A neutral Fe antisite on the S site in eldfellite (NaFeS<sub>2</sub>O<sub>8</sub>) (supercell size: 36 atoms, reference: pure elements) was studied in r²SCAN+rVV10 (remark: not the ground state), where its formation energy equals 3.34 eV.